First-principles data

PET-OMAD-S (machine-learned potential) run on rhombohedral C5Ti8 (space group No. 166), (0001) plane strained biaxially by +1% finished: volume = 12.2 Å³/atom
DFT (PBEsol) run on orthorhombic Fe3RuW2 (space group No. 40) finished: longest distance from W to its first shell of neighbours = 2.925 Å